Within DFT (r2SCAN), the (2 0 -1) face of α-Fe6Ga5 is found to have a surface energy of 1.69 J/m2.